DFT results

SrCaZr$_2$O$_6$ (#105); r2SCAN meta-GGA; heat of formation -3.59 eV/atom
ScCoAl$_2$ (#225); r2SCAN meta-GGA; heat of formation -0.30 eV/atom
Sr$_3$Sc$_2$O$_5$Cl$_2$ (#139); r2SCAN+rVV10; heat of formation -3.44 eV/atom
CaPd2Au3 (P6/mmm); r2SCAN meta-GGA; heat of formation -0.50 eV/atom
InSbSe$_2$ (#166); r2SCAN meta-GGA; heat of formation -0.32 eV/atom
LiMoAlSi (#129); DFT (PBEsol); heat of formation -0.24 eV/atom
Al$_2$(CN$_2$)Br$_4$ (#12); r2SCAN+D4; heat of formation -0.94 eV/atom
hexagonal trilithium phosphide; r2SCAN meta-GGA; heat of formation -0.80 eV/atom
Zr$_3$N (#194); r2SCAN meta-GGA; heat of formation -0.96 eV/atom
BaCu$_2$Al (#166); r2SCAN meta-GGA; heat of formation -0.22 eV/atom
La$_2$Ga$_2$I (#194); r2SCAN+rVV10; heat of formation -1.11 eV/atom
NaAg$_2$BiCl$_6$ (#148); r2SCAN+rVV10; heat of formation -1.17 eV/atom
Cs$_2$PdP$_2$ (#63); r2SCAN+rVV10; heat of formation -0.67 eV/atom
Zr$_2$ReNi (#225); r2SCAN meta-GGA; heat of formation -0.33 eV/atom
Nb$_4$CrGe$_3$ (#140); r2SCAN meta-GGA; heat of formation -0.47 eV/atom
In$_2$NbO$_5$ (#62); r2SCAN meta-GGA; heat of formation -2.13 eV/atom
Ba$_{10}$V$_6$O$_{25}$ (#174); r2SCAN meta-GGA; heat of formation -3.10 eV/atom
Ba4CdZnAs4 (I222); r2SCAN+rVV10; heat of formation -1.14 eV/atom
ZnHfF6 (R-3); r2SCAN meta-GGA; heat of formation -3.51 eV/atom
NdPt$_3$B$_2$ (#191); r2SCAN meta-GGA; heat of formation -0.60 eV/atom
CsNbMoO$_6$ (#46); r2SCAN meta-GGA; heat of formation -2.53 eV/atom
Ca$_3$Hg$_2$I$_6$ (#166); optB86b-vdW; heat of formation -1.33 eV/atom
RbNbWO6 (Imma); r2SCAN meta-GGA; heat of formation -2.60 eV/atom
AgIn2Te3I (P1); r2SCAN+rVV10; heat of formation -0.37 eV/atom